Simulation summary

crystal	symmetry	case	functional	workfunction [eV]
L12 MgAg3	Pm-3m	(111) surface, ending in MgAg3 over MgAg3	r2SCAN	4.3
Zn$_2$Ag$_2$F$_7$	#227	(100) face, terminated by F (out of 5 F) over F, AgZn$_2$ (out of Ag$_2$Zn$_2$) and F	r2SCAN	6.9
Mg$_{17}$Y$_2$	#166	(01$\bar{1}$2) face, terminated by 3 Mg over 3 Mg and Y	r2SCAN	3.7
Ti6Si2B	P-62m	(0001) surface, ending in Ti3Si2 over Ti3B	r2SCAN	4.0